{"compound": "polar orthorhombic (Pca21) HfO2 with La on 12.5% of the cation sites and compensating vacancies on 3.12% of the O sites, with the dopants filling adjacent cation planes in turn, normal to the polar phase's c axis", "system": "stress-free, Hf28La4O62 cell, uniform polarization reversal through the tetragonal structure", "method": "r²SCAN+rVV10", "remark": "the polar phase is strongly distorted; the tetragonal structure is no minimum here, so the path may pass by others", "anion switching displacement relative to the cations (mean) [Å]": 0.461, "path-averaged Z* per anion [e]": -1.91}
{"compound": "monolayer MoS2, with one top S in 16 missing", "system": "etch step CH3Cl(g) → CH3 (near the surface, with no covalent bond to it) + Cl (on 3 Mo) (CH3Cl breaking its C-Cl bond), 1.40 nm² cell", "method": "rev-vdW-DF2//r²SCAN+rVV10", "remark": "not checked against measurements", "intrinsic activation barrier (referenced to the adsorbed reactants) [eV]": 0.65, "transition-state energy minus the sum of the isolated reactant energies [eV]": 0.37, "Ea (reverse) [eV]": -0.12, "overall energy barrier (largest rise from any state to a later one) [eV]": 0.77}
{"compound": "C", "space_group": "Fd-3m", "system": "Be on C's site next to Mg on C's site, charge +1, spin 1/2, about Cs symmetry, nucleus: C with 4 C at 1.53 to 1.55 Å, 2.37 Å from the atom with the most spin, mean of 2 alike", "method": "DD-PBE0 on HSE06 geometries", "¹³C isotropic hyperfine parameter a_iso [MHz]": 20.0, "anisotropic ¹³C HFC A_aniso (A∥ = A_iso + 2A_aniso) [MHz]": 4.41, "Voronoi spin population of the atom [electrons]": 0.032}
{"compound": "Ni(111) with 1.2 I/nm² on the terrace", "system": "etch step *NiI + *I → NiI2(g) (the Ni is an adatom, and takes I from the terrace), surface area of 0.83 nm² per cell", "method": "transition-state theory on rev-vdW-DF2//r²SCAN+rVV10", "remark": "not checked against measurements; the products lie above the transition state", "log10(k [s⁻¹]) of the activated step at 25 °C": 10.4, "log10(k [s⁻¹]) of the activated step at 250 °C": 11.3, "log10(k [s⁻¹]) of the activated step at 600 °C": 11.8}
{"compound": "Ca- and Mo-codoped o-HfO2 (Pca2₁), Ca at 3.12% and Mo at 3.12% of the cation sublattice", "system": "σ = 0, single SQS configuration, Hf30CaMoO64", "method": "r²SCAN+rVV10", "density [g/cm^3]": 10.178, "effective polar phonon frequency [cm-1]": 303}
{"compound": "monoclinic HfO2", "space_group": "P2_1/c, monoclinic", "system": "F_O–Zr_Hf, charge 0, spin 1/2, on the O site with 3 Hf at a mean 2.08 Å, about C1 symmetry, nucleus: Hf with 7 O at 2.05 to 2.25 Å, 3.36 Å from the atom with the most spin", "method": "HSE06 hybrid DFT", "remark": "hardly checked against measurements for such a metal; the isotropic part lacks core polarization", "isotropic hyperfine coupling constant of ¹⁷⁷Hf [MHz]": 16.3, "dipolar ¹⁷⁷Hf hyperfine coupling constant T (A∥ = a_iso + 2T) [MHz]": -0.42}
{"compound": "pristine cobalt (0001) substrate", "system": "surface Co atom (bonded to H and 9 Co, and to Si of the adsorbate; 0.1 Å above the adsorbate-free surface's top heavy atom; one of 3 alike) beside the adsorbed product of the step SiH2* → SiH* + H* (earlier: SiH4 dissociates at its bond to H, then the fragment gives H to the face), areal coverage of 1.19 per square nanometer", "method": "RPBE ΔSCF on r²SCAN+rVV10 geometries", "remark": "its lab check passed, but had no case like this; the product may have lower forms; about the mean of a spin-split line", "Co 2p3/2 chemical shift referenced to the substrate's own Co 2p3/2 line [eV]": -0.04}
{"compound": "an O vacancy in a stack of monoclinic HfO2(010) between Mo(110) electrodes", "system": "9.1 Å from the electrode's outer plane at interface 2, in the monoclinic HfO2, at a site bonded to 4 Hf, 9.4×10¹³ per cm²", "method": "r2SCAN meta-GGA", "remark": "one site in one model", "q at EF of the electrode [e]": 0.00, "Bader charge transfer from defect to electrode, in electrons gained by the electrode": 0.00, "shortest cross-vacancy Hf-Hf distance [Å]": 3.36}
{"compound": "reaction Cu(P(CH3)3)(acac)* → Cu(acac)* + P(CH3)3* on Al/Cu-terminated θ-CuAl2(101)", "system": "acac: acetylacetonate", "method": "RPBE//rev-vdW-DF2", "reaction barrier measured from the adsorbed reactant [eV]": 0.34, "ETS − E(gas-phase reactant) [eV]": -0.55}
{"compound": "am-InGaZnO4", "system": "O atom (neighbours Zn at 2.01 Å (which has 4 O), In at 2.12 Å (5 O), In at 2.15 Å (5 O), Ga at 2.19 Å (4 O); 3.83 Å from the defect) at an O vacancy holding one H (charge -1; as H on metal; the missing O was bonded to 2 In and 1 Zn; nearest metals In at 1.8 Å, In at 1.9 Å, Zn at 2.2 Å, Ga at 2.8 Å and Ga at 3.0 Å)", "method": "r²SCAN ΔSCF", "remark": "not checked against measurements; a learned potential made the glass; the structure isn't a minimum in HSE06; it may ionize in a larger cell; metals trap two of the electrons, and in HSE06 such forms are almost never as stable as charge +1; without the cell's charged background, about 0.2 eV higher per unit of positive charge", "O 1s core-level binding energy shift relative to the O average in the defect-free film [eV]": -0.23}
{"compound": "inward migration of atomic nitrogen at the (111) surface of molybdenum", "system": "weakest-bound atom of a 9.7 atoms/nm² N adlayer (5 per supercell), from its preferred adsorption site to its preferred subsurface site in the top 2.15 Å, others still adsorbed", "method": "RPBE on rescaled rev-vdW-DF2 geometries", "remark": "not checked against measurements; the layer reconstructs the surface, and other reconstructions may be lower; a whole plane shifted sideways, so it may depend on the slab's size; the saddle leads to a state with another adatom moved", "overall barrier height excluding zero-point energy [eV]": 2.21}
{"compound": "GaAs", "system": "Sn_Ga–Vac_Ga, charge 0, spin 1, about Cs symmetry, nucleus: As with 4 Ga at 2.45 to 2.47 Å, 7.87 Å from the atom with the most spin, mean of 2 alike", "method": "DD-PBE0 on HSE06 geometries", "remark": "probably depends on the cell's size", "arsenic-75 quadrupolar coupling constant CQ [MHz]": 14.2, "Voronoi spin population of the atom [electrons]": 0.041}
{"compound": "non-crystalline In–Ga–Zn oxide with [In]:[Ga]:[Zn] = 1:4:1", "system": "O atom (of a hydroxyl; neighbours Ga at 1.94 Å (which has 5 O), Ga at 1.95 Å (5 O); H at 0.969 Å; 0.97 Å from the defect) at interstitial H (charge +1; as a hydroxyl; nearest metals Ga at 2.5 Å, Ga at 2.6 Å, Ga at 2.6 Å, Ga at 3.1 Å and Ga at 3.2 Å)", "method": "LAK on r²SCAN geometries", "remark": "such values missed their lab check; a learned potential made the glass", "NQCC C_Q for ¹⁷O [MHz]": -6.42, "quadrupolar asymmetry parameter ηQ": 0.61}
{"compound": "reaction HfBr4* + Si* → HfBr3* + SiBr* on Si-terminated HfSi(210) (axes b < c < a)", "method": "RPBE//rev-vdW-DF2", "remark": "this method puts whole depositions too far uphill", "energy change of the surface reaction, each species adsorbed on its own [eV]": 0.34}
{"compound": "an extra O atom in amorphous Ni55W45", "system": "in one cell, at the most stable site, with nearby atoms W 2.06, W 2.19, W 2.21, W 2.23, W 2.46 Å away, without zero-point energy", "method": "RPBE on rescaled r²SCAN geometries", "remark": "not checked against measurements; the glass itself settled at a site, which makes this unsure; a cell of the glass isn't fully settled; a most stable site has a host atom moved to another place, and a lower one may have been missed; a learned potential made the glass", "solution energy E_sol at the lowest-energy site (per atom, referenced to triplet O2 gas) [eV]": -2.05}
{"compound": "amorphous InZnO_x (In/Zn = 1/5)", "system": "Zn atom (bonded to 4 O at 1.96 to 2.19 Å), sample 6, generated by quenching, no defect introduced", "method": "r²SCAN with semicore states", "remark": "such values missed their lab check; a learned potential made the glass", "⁶⁷Zn quadrupolar coupling constant C_Q [MHz]": -16.0}
{"compound": "Be-substituted rocksalt ZnO (4 Be_Zn per 16-f.u. cell)", "system": "quasi-random site occupation (one cell), zero-stress geometry", "method": "DFT-LDA", "remark": "not checked against measurements; the rock-salt cell is probably only metastable; the rock-salt cell is far from its ideal form; functionals give different forms of the rock-salt cell", "energy relative to 0.75 wurtzite ZnO + 0.25 wurtzite BeO [meV per formula unit]": 415.8}
{"compound": "near-interfacial V_O defect with one H atom added, a-HfO2 on a-SiO2, model #2", "system": "depth in a-HfO2 = 0.3 Å, relative to interface 1", "method": "HISS", "remark": "one site in one model; a metastable level in HSE06; the same calculation in HSE06 missed its lab check", "Et − Ev (0/-1), a-HfO2 [eV]": 4.48}
{"compound": "interstitial chlorine near the interface between amorphous Al2O3 and the underlying amorphous InGaZnO4", "system": "host: amorphous InGaZnO4, depth from interface 1: 0.9 Å, coordination at charge +1: 1 Ga + 1 Zn, at charge -1: 1 Ga + 1 Zn", "method": "HSE06 hybrid DFT", "remark": "one site in one model; the defect moves or rebonds away from this site", "net spin moment, q = 0 [μ_B]": 1, "d_min of the Cl atom (bond to Ga, q = 0) [Å]": 2.167, "IAO charge on the chlorine atom (q = 0) [e]": -0.22, "largest atomic Hirshfeld spin population, on O, charge state 0 [μ_B]": 0.68}
{"compound": "Pca2₁ Hf0.25Zr0.75O2 with 6.25% Al on cation sites, compensated by vacancies on 1.56% of O sites", "system": "mechanically free, single SQS configuration Zr23Hf7Al2O63, uniform polarization flip, spacer layers turn polar and polar layers turn into spacers", "method": "r²SCAN+rVV10", "remark": "not checked against measurements", "switching barrier Eb [meV per formula unit]": 32.7, "total energy change on polarization reversal with the dopant configuration frozen [meV per formula unit]": 25.2, "Ps = ΔP/2 along the c axis [μC/cm²]": 40.0}
{"compound": "the reaction Ru(CH2CHCHCH2)(PhEt)* → Ru(cyclo[C(CHCH3)CHCHCHCHCH])(CH2CHCHCH2)* + H* on Ru(0001) precovered with 7.5 NH per nm²", "system": "1.59 nm² cell, PhEt: ethylbenzene", "method": "RPBE//rev-vdW-DF2", "remark": "an adsorbate's ring lies on the surface, and has nearly left its metal; the layer has a lower arrangement that the search missed; the reactant is unbound in this method, so this means little", "reaction barrier measured from the adsorbed reactant [eV]": 0.77}
{"compound": "otherwise H-terminated Si(001)-2×1", "system": "gain peak (mostly the scissor of BH2 bonded to two Si) in the infrared difference spectrum (after less before, reacting groups only, field normal to the surface, 20 cm-1 line width) of the step BH3(g) → BH2* + H* (at neighbouring atoms of two dimers in one row (bare Si and bare Si)), in-plane cell area of 2.4 nm²", "method": "r²SCAN+rVV10", "remark": "not checked against measurements; the product may have lower forms", "IR intensity increase ΔI per cell, as one line of the same peak height [km/mol]": 7.0}
{"compound": "solution-phase reaction HF + ZrF3(NH2) → NH3 + ZrF4 (solvent: water)", "system": "1 M undissociated species in pure water, implicit solvent only", "method": "ωB97M-V/SMD//B3LYP-D4", "remark": "checked against only a few measurements; the continuum hydrates HF too weakly", "reaction free energy at 25 °C [kJ/mol]": -114.7, "ΔrE (electronic) [kJ/mol]": -117.9}
{"compound": "surface-hydroxylated (0001) α-Al2O3 (areal density of bridging OH = 15.3 nm⁻²)", "system": "O atom (in a molecule with no bond to the surface; bonded to C and Si; one of 4 alike) of intact adsorbed Si(OEt)4, areal coverage of 0.73 per square nanometer", "method": "HSE06 ΔSCF on r²SCAN+rVV10 geometries", "remark": "its lab check passed, but had no case like this", "O 1s core ionization energy (relative to the vacuum level of the surface with no adsorbate, calibrated using one experimental peak) [eV]": 537.00, "O 1s chemical shift referenced to the substrate's own O 1s line [eV]": 2.85}
{"compound": "an O vacancy with added S near the interface of amorphous HfO2 on amorphous In2O3", "system": "0.0 Å into the amorphous HfO2 from interface 1", "method": "r2SCAN meta-GGA", "remark": "one site in one model; the glass itself may hold the carrier; the defect moves or rebonds away from this site; includes a wider rearrangement of the stack; an unsure charge correction; its depth differs with its charge; the same calculation in HSE06 missed its lab check", "Et − Ev (+6/+4), a-In2O3 [eV]": 0.82, "Et − Ev (+4/0), a-In2O3 [eV]": 1.10}
{"compound": "GaP", "system": "Vac_Ga–H_i, charge 0, spin 1, about C3v symmetry, nucleus: P with 3 Ga at 2.34 to 2.36 Å, with the most spin, mean of 3 alike", "method": "DD-PBE0 on HSE06 geometries", "remark": "the isotropic part lacks core polarization", "isotropic component of the phosphorus-31 hyperfine tensor [MHz]": 176, "axial hyperfine parameter b of phosphorus-31 (with A∥ = a + 2b) [MHz]": 68.1}
{"compound": "beta-Ga2O3", "space_group": "C2/m, monoclinic", "system": "Cu_i defect, defect charge of +1", "method": "r²SCAN + T-matrix", "remark": "not checked against measurements; the defect's scattering is probably a little low; a charged defect's resonance can depend on the cell's size", "first (lowest) phonon-scattering resonance frequency, from phase shifts, whether sharp or broad [THz]": 1.9}
{"compound": "gadolinium substituted on the zirconium site at the 180° domain wall on (100) in ferroelectric Pca2_1 ZrO2", "system": "tetragonal order parameter of equal sign on both sides, polar layers in registry, charge q = -1, defect at (0, 0, 0) referred to the nonpolar parent cell, 51 Å² of wall per defect, wall moves by O shifting within its tetrahedral cation cage", "method": "HSE06 on r²SCAN+rVV10 geometries", "remark": "not checked against measurements; depends on the cell's width", "barrier to domain-wall motion in the defect-free reference, same wall area [eV]": 0.210}
{"compound": "(CO)_S defect in isolated 1L 1T-HfS2", "method": "HSE06 hybrid DFT", "remark": "the same atoms are lower as another defect; a charge is only barely stable; such values missed their lab check", "acceptor ionization energy (1-/0) [eV]": 1.64, "(1-/0) CTL below the CBM [eV]": 0.54, "ε(0/-1) − E_vac [eV]": -5.42}
{"compound": "aqueous conversion of [Ge(C2O4)(H2O)] (distorted trigonal pyramidal, singlet, ligand bound by 2 carboxyl O) to [Ge(C2O4)(H2O)2] (seesaw, singlet, ligand bound by 2 carboxyl O)", "system": "balanced by liquid water; ligand, in any protonation state: oxalate", "method": "PBE0-D3(BJ)/SMD//B3LYP-D4 with no outer waters", "remark": "not checked against measurements", "standard Gibbs free energy change at 25 °C [kJ/mol]": 8.3}
{"compound": "single adatom of Mo on Cu(111) with one quarter of its top-layer sites taken by Mn", "method": "DFT (PBEsol)", "remark": "functionals disagree on its spin; the added element's arrangement is assumed", "energy change on swapping places with a surface atom [eV]": -0.608}
{"compound": "amorphous InGaO_x (In/Ga = 1/5)", "system": "O atom (neighbours Ga at 1.80 Å (which has 4 O), Ga at 1.90 Å (5 O), In at 2.18 Å (6 O)), sample 4, generated by quenching, no defect introduced, smeared by 1 eV, energy axis anchored to the peak position measured for ZnO", "method": "r²SCAN with half a core hole", "remark": "not checked against measurements; a learned potential made the glass", "X-ray absorption cross-section σ at O K-edge peak 1 of 2 [Mb]": 1.57, "maximum cross-section σ_max of O K-edge absorption peak 2 of 2 [Mb]": 0.68}